Calculated properties

Sr<sub>3</sub>(BO<sub>3</sub>)P (No. 194), N dopant on an O site (NO) by the study of a defect (r2SCAN, against HSE06's band edges, with one trapped carrier's self-interaction removed) -> formation energy of the defect with the Fermi level at mid-gap, under growth conditions that favour it 0.92 eV
SrLa2Y4NiBi5S2 (R3m) by r2SCAN+rVV10 -> mean atomic volume 28.8 Å^3/atom